TiSi2 [Cmcm], cleavage along the (011) plane, C49 structure, lattice parameters ordered a < c < b, corrugated separation plane with 0.40 Å interdigitation, Si on top on both faces by PBEsol on rescaled r²SCAN geometries (remark: not checked against measurements; this cut was chosen for its relaxed work, and a flat one may break fewer bonds) => unrelaxed cleavage energy (total for both faces) 4.01 J m-2, rigid-block cohesive strength estimated at the separation of maximum traction in r2SCAN 34.2 GPa